First-principles data

Task: estimate the r²SCAN+rVV10 result for SrIr [P6_3/mmc].
Answer: orbital-resolved DOS at EF for Sr 4d (eV⁻¹ per Sr atom) 0.43 and orbital-resolved DOS at EF for Ir 5d (eV⁻¹ per Ir atom) 0.78

Task: estimate the r²SCAN result for La6AuIn [I4/mmm].
Answer: orbital-resolved DOS at EF for La 5d (eV⁻¹ per La atom) 1.01, orbital-resolved DOS at EF for La 4f (eV⁻¹ per La atom) 0.11, orbital-resolved DOS at EF for Au 5d (eV⁻¹ per Au atom) 0.14, orbital-resolved DOS at EF for In 5s (eV⁻¹ per In atom) 0.038 and orbital-resolved DOS at EF for In 5p (eV⁻¹ per In atom) 0.51

Q: What does r²SCAN give for Sr2AgZn [Fm-3m]?
A: The orbital-resolved DOS at EF for Sr 4d (eV⁻¹ per Sr atom) is 1.00, the orbital-resolved DOS at EF for Ag 4d (eV⁻¹ per Ag atom) is 0.047 and the orbital-resolved DOS at EF for Zn 3d (eV⁻¹ per Zn atom) is 0.006.

Task: estimate the r²SCAN result for WFeP8 [P-31c].
Answer: orbital-resolved DOS at EF for W 5d (eV⁻¹ per W atom) 0.89, orbital-resolved DOS at EF for Fe 3d (eV⁻¹ per Fe atom) 0.22 and orbital-resolved DOS at EF for P 3p (eV⁻¹ per P atom) 0.044

Q: What does r²SCAN give for Zr2Co3Ni4 [Fmmm]?
A: The orbital-resolved DOS at EF for Zr 4d (eV⁻¹ per Zr atom) is 0.53, the orbital-resolved DOS at EF for Co 3d (eV⁻¹ per Co atom) is 0.62 and the orbital-resolved DOS at EF for Ni 3d (eV⁻¹ per Ni atom) is 0.43.

Q: What does r²SCAN give for Ti2PdAl3 [P6_3/mmc]?
A: The orbital-resolved DOS at EF for Ti 3d (eV⁻¹ per Ti atom) is 1.03, the orbital-resolved DOS at EF for Pd 4d (eV⁻¹ per Pd atom) is 0.22 and the orbital-resolved DOS at EF for Al 3p (eV⁻¹ per Al atom) is 0.14.

Task: estimate the r²SCAN result for InSn3 [P21/m].
Answer: orbital-resolved DOS at EF for In 5s (eV⁻¹ per In atom) 0.11, orbital-resolved DOS at EF for In 5p (eV⁻¹ per In atom) 0.31, orbital-resolved DOS at EF for Sn 5s (eV⁻¹ per Sn atom) 0.087 and orbital-resolved DOS at EF for Sn 5p (eV⁻¹ per Sn atom) 0.37

Q: What does r²SCAN give for Zr6CuAl [I4/mmm]?
A: The orbital-resolved DOS at EF for Zr 4d (eV⁻¹ per Zr atom) is 0.96, the orbital-resolved DOS at EF for Cu 3d (eV⁻¹ per Cu atom) is 0.16 and the orbital-resolved DOS at EF for Al 3p (eV⁻¹ per Al atom) is 0.63.